Simulation summary

Calculations on 6L WS2 with AbA/CaC/BcB/CaC/AbA/BcB stacking (stacking written from the bottom layer up, anion sites capitalized) with rev-vdW-DF2 (remark: not checked against measurements; this method probably binds layers somewhat too strongly) yield an interlayer binding energy per van der Waals gap of 22.57 meV/Å².
With LAK ΔSCF on r²SCAN geometries, we obtain for a Zn atom (neighbours O at 1.89, 1.92, 2.06 and 2.48 Å; nearest metal Ga at 2.90 Å; 3.07 Å from the defect) at an O vacancy (charge +2; the missing O was bonded to 1 Ga and 3 Zn; nearest metals Ga at 2.2 Å, Zn at 2.7 Å, Zn at 2.8 Å, Zn at 2.8 Å and Zn at 3.1 Å) in amorphous gallium-zinc oxide (1:1 Ga:Zn) (remark: not checked against measurements; a learned potential made the glass; includes a lasting rearrangement of the glass; without the cell's charged background, about 0.2 eV higher per unit of positive charge) a Zn 2p core-level shift (CLS) from the mean Zn binding energy in the pristine film of 0.66 eV.
With r²SCAN, we obtain for polar orthorhombic (Pca21) Hf0.75Zr0.25O2 with Gd on 12.5% of the cation sites and compensating vacancies on 3.12% of the O sites (stress-free, one quasi-random Hf21Zr7Gd4O62 cell, single domain, axis 1 the long one and 3 along the polarization as counted from fluorite) (remark: not checked against measurements) a piezoelectric charge constant d33 of -0.9 pm/V, a piezoelectric charge constant d31 of 0.1 pm/V, a piezoelectric charge constant d32 of -2.6 pm/V, a piezoelectric charge constant d15 of 1.9 pm/V, a piezoelectric charge constant d24 of 8.5 pm/V and an effective piezoelectric coefficient d33,f of a clamped film along c of -1.77 pm/V.
Calculations on an O monovacancy close to the am-SiO2/beta-Ga2O3(-201) heterointerface (3.0 Å from interface 2 on the β-Ga2O3 side, 4-fold Ga-coordinated site) with TASK (remark: one site in one model; includes a wider rearrangement of the stack; not converged with the cell's size; the same calculation in HSE06 missed its lab check) yield a Hubbard U of the defect level, U_eff, with q = +1 as the middle charge state of -2.14 eV.